Computed values

- tetragonal NbO6Pb2Sn in P4/mmm, No. 123, P = 15 GPa: LDA atomic volume 12.2 A^3/atom